DFT results

| Compound | Case | Functional | Remark | Result |
|---|---|---|---|---|
| wurtzite AlN alloyed with La at 25% of cation sites, with La filling contiguous (0001) planes in turn | stress-free, Al36La12N48 cell | r²SCAN+rVV10 | - | V/N_cation 25.22 Å^3; lattice parameter ratio c/a 1.678; mean wurtzite u value 0.3761 |
| c-indium oxide | Nb replacing In (Nb_In), C2-symmetric In site, charge +2, no free-carrier scattering, 1e20 defects/cm³ | HSE06 (partly with r²SCAN force constants) + T-matrix and Boltzmann transport | the same calculation in r2SCAN missed its lab check on dopants that give free carriers | lattice thermal conductivity at 300 K with defect scattering from the mass difference only 12.7 W/m·K |
| reaction Co(EtCp)2* → Co(cyclo[C(CHCH3)CHCHCHCH])(EtCp)* + H* on Si-terminated CoSi2(111) | - | harmonic transition-state theory on optB88-vdW//rev-vdW-DF2 | the same calculation in rev-vdW-DF2 missed its lab check on barriers; the barrier may be too low, as DFT didn't follow the whole path | lg(k_fwd/s⁻¹) at 200 °C 0.0; lg(k_fwd/s⁻¹) at 300 °C 2.2; lg(k_fwd/s⁻¹) at 400 °C 3.8; log10 of the reverse reaction rate per site in s⁻¹ at unit coverages and 300 °C 2.8; log10 γ at 300 °C, γ = reaction probability per gas-surface collision -1.1 |
| NO adsorbed on TiN(111) whose next N layer is made up entirely of O, with one H per three O, attached to O | coverage 1.08 per nm², intact | RPBE | not checked against measurements; an idealized termination; a bond of the surface opens | adsorption energy E_ads (negative = exothermic) -1.70 eV |